| Crystal | Symmetry | Case | Method | Remark | Result | experiment |
|---|---|---|---|---|---|---|
| Ta8Rh | I4/mmm | - | PET-OMat-S (machine-learned potential) | - | B0 199 GPa | - |
| In7P5Sb2 | R3m | neutral P vacancy defect (site 4 of 5), pure-element reservoirs, 42-atom supercell | MACE-MPA-0 (machine-learned potential) | - | formation energy E_f 1.74 eV | - |
| Ga4Al3AsSb6 | P1 | neutral As antisite on the Al site (site 1 of 3), pure-element reservoirs, 42-atom supercell | AM05 | doubtful: it includes the strain energy of another functional's geometry | formation energy E_f 1.38 eV | - |
| Sn3Pb3O8 | Pm | - | r2SCAN | - | volume 17.2 Å³ per atom | - |
| CuFeCl3Br | P1 | - | HSEsol | - | calculated largest eigenvalue gap in the neighborhood of the Fermi level 2.186 eV; calculated energy separation between the highest filled and lowest empty states 2.186 eV; largest local magnetic moment (spin contribution) 3.947 μB | - |
| Ag2SnSbTe4 | P2/m | Pb substituting for Sb, 1 in 4 | r2SCAN | - | energy of substitution -0.62 eV | - |
| Pb4SnTe5 | I4/mmm | - | PBEsol | - | CBM effective mass 0.12 m₀ | - |
| 3R β-CuCNS | R3m | V substituting for Cu, 12.5% V | LDA+U | - | net spin magnetic moment per cell 4.002 μB; largest local magnetic moment (spin contribution) 2.843 μB | - |
| Zr2ZnIn | - | (100)-oriented slab, ~11 Å slab cut parallel to the {110} planes of the tetragonal parent structure | HSE06 | - | average DOS within approximately ±0.2 eV of the Fermi level 0.741 states/eV per atom | - |
| CaMgZn2Al2 | P-3m1 | Ag dopant on a Zn site, sublattice concentration 1/12 | mBEEF | - | average DOS within approximately ±0.4 eV of the Fermi level 0.367 states/eV per atom | - |
| GaAlSb2(100) slab | Pmn2_1 | 17.3 Å thick | HSEsol+SOC | - | electron affinity (EA) 3.82 eV | - |
| Cs2Ag2CrTe4 | C2/m | - | HSE06 | - | volume 32.9 Å³ per atom | - |
| VW2GeSi5 | Fmm2 | - | PET-MAD-S 1.6 (machine-learned potential) | without LO-TO splitting | highest Γ-point phonon frequency 435 cm-1 | - |
| MgIrO4 | P2_1/c | - | PBEsol | - | formation energy per atom -1.39 eV atom⁻¹ | - |
| CoPt2Cu | - | (110) film, about 8 Å thick, with Ir for the outermost Co | vdW-DF2 | - | net spin moment 0.46 μB/atom | - |
| ScAgCuIn | F-43m | (110) surface, 13.8 Å film | AM05 | doubtful: it includes the strain energy of another functional's geometry | γ_surf 1.44 J/m² | - |
| MoCo3Al2 | P4/mmm | (110) surface, 5.8 Å film | HSE06 | - | work function φ 4.59 eV | - |
| Ir4W4PO19 | Cm | - | PBEsol | - | average DOS within approximately ±0.4 eV of the Fermi level 0.293 states/eV per atom | - |
| WMoGeSi3 | P4/mmm | neutral Si vacancy (next to 4 Ge, 1 Mo, 1 Si and 4 W), 48-atom cell, from the pure elements | PBEsol | - | formation energy E_f 2.11 eV | - |
| w-BN | P63mc | - | SCAN+rVV10 | - | calculated largest eigenvalue gap in the neighborhood of the Fermi level 5.673 eV; calculated energy separation between the highest filled and lowest empty states 5.673 eV | BN (hexagonal, P63/mmc): band gap = 6.4 eV (approximate) |
| CsRb2TcO4 | I-42m | - | SG4 | - | C44 8.14 GPa; maximum phonon frequency at Γ (simulation cell) 781.0 cm-1; isotropic Poisson ratio (VRH) 0.340; longitudinal acoustic velocity (polycrystalline average) 3.009 km/s; vt (polycrystal) 1.482 km/s; Debye characteristic temperature from elastic data 177.7 K | - |
| Bi2SbSe3 | P-3m1 | As substituting for Bi (site 2 of 2), 1 in 12 | BEEF-vdW | - | energy of substitution 0.82 eV | - |
| Mg3HfZr12 | P4/mmm | - | r²SCAN+D3(BJ)-ATM | - | average DOS within approximately ±0.4 eV of the Fermi level 1.036 states/eV per atom | - |
| La3CSb(10-10) slab | P6_3/mmc | 6.0 Å thick | HISS | - | calculated E_gap 0.00 eV | - |
| CaNi2In2 | C2/m | (110) surface, 11.1 Å film | HSE06 | - | calculated E_gap 0.00 eV | - |
| ScPt2Si | Cmcm | (010) surface, 4.9 Å film | PBEsol | - | γ_surf 1.98 J/m² | - |
| Zr7As4 | P-1 | P dopant on an As site (site 4 of 4), sublattice concentration 1/16 | MACE-MPA-0 (machine-learned potential) | - | energy of substitution -0.40 eV | - |
| InAuNiSn | P3m1 | neutral In self-interstitial, periodic cell with 36 atoms | r2SCAN | - | average DOS within approximately ±0.4 eV of the Fermi level 0.416 states/eV per atom | - |
| In7GaAs4Sb4 | Pm | Si substituting for As (site 1 of 4), 1 in 8 | r2SCAN | - | energy of substitution 1.26 eV | - |
| Nb4Mo2Si3Ge | Amm2 | - | PET-OMat-S (machine-learned potential) | - | G_Hill 103.9 GPa; aggregate Young's modulus Y (VRH) 264.5 GPa; maximum phonon frequency at Γ (simulation cell) 446.0 cm-1; ΔE_mix vs. P4/mbm Nb2MoSi2 and P4/mbm Nb2MoGe2 0.709 meV per atom; isotropic Poisson ratio (VRH) 0.273; longitudinal acoustic velocity (polycrystalline average) 6.628 km/s | - |
| CoCuSnBi | P3m1 | - | r2SCAN | - | average DOS within approximately ±0.2 eV of the Fermi level 0.586 states/eV per atom; Fermi velocity averaged over the Fermi surface 5.148 10⁵ m/s | - |
| zinc blende BeS | F-43m | Sb dopant on a Be site, sublattice concentration 1/16 | DSH | doubtful | net spin magnetic moment per cell 0.250 μB; largest local magnetic moment (spin contribution) 0.106 μB | - |